Calculated properties

Q: What does DFT (r2SCAN) give for vacancy-assisted Hf migration in Ti2CN in #141 (ordered alloy, substitutional on the Ti site, paired with a Ti vacancy) (remark: this method missed its lab check; diffusion in real samples may be far faster)?
A: The activation energy for diffusion including the vacancy formation energy relative to bulk titanium is 10.17 eV.